Q: What does a constant relaxation time in r2SCAN give for CuZnPS4 in I-4 (temperature: 300, doping: 19)?
A: The thermopower at n = 10¹⁹ cm⁻³ and T = 300 K within the constant scattering time approximation is -436 uV/K and the S (p = 10¹⁹ cm⁻³, T = 300 K, constant τ) is 385 uV/K.

Task: estimate the a constant relaxation time in r2SCAN result for ZnInGaS4 in I-4 (temperature: 300, doping: 19).
Answer: thermopower at n = 10¹⁹ cm⁻³ and T = 300 K within the constant scattering time approximation -133 uV/K and S (p = 10¹⁹ cm⁻³, T = 300 K, constant τ) 483 uV/K

Q: What does a constant relaxation time in r2SCAN give for SrAlGeH in P3m1 (temperature: 300, doping: 19)?
A: The thermopower at n = 10¹⁹ cm⁻³ and T = 300 K within the constant scattering time approximation is -342 uV/K and the S (p = 10¹⁹ cm⁻³, T = 300 K, constant τ) is 277 uV/K.

Task: estimate the Boltzmann transport at a constant relaxation time (r2SCAN's bands fitted to HSE06's, with spin-orbit coupling) result for BaCdTe2 in Pnma (temperature: 300, bands: hse06, doping: 19).
Answer: thermopower at n = 10¹⁹ cm⁻³ and T = 300 K within the constant scattering time approximation -154 uV/K, m*_cond (10¹⁹ electrons/cm³, 300 K) 0.32 m_e, n-type complexity factor N_v*K* at 300 K and n = 10¹⁹ cm⁻³ 0.9, peak thermoelectric power factor (PF) for electrons at 300 K with a constant relaxation time of 10 fs 2.9 μW/(cm K²), maximum n-type power factor along the best axis at 300 K (τ = 10 fs) 4.4 μW/(cm K²) and best-to-worst-axis S²σ ratio at 300 K, at the electron concentration that maximises the best-axis S²σ 2.2

Task: estimate the Boltzmann transport at a constant relaxation time (r2SCAN's bands fitted to HSE06's, with spin-orbit coupling) result for CsSbO2 in C2/c (temperature: 300, bands: hse06, doping: 19).
Answer: thermopower at n = 10¹⁹ cm⁻³ and T = 300 K within the constant scattering time approximation -353 uV/K, m*_cond (10¹⁹ electrons/cm³, 300 K) 0.93 m_e, n-type complexity factor N_v*K* at 300 K and n = 10¹⁹ cm⁻³ 2.2, peak thermoelectric power factor (PF) for electrons at 300 K with a constant relaxation time of 10 fs 9.4 μW/(cm K²), maximum n-type power factor along the best axis at 300 K (τ = 10 fs) 13.1 μW/(cm K²) and best-to-worst-axis S²σ ratio at 300 K, at the electron concentration that maximises the best-axis S²σ 2.0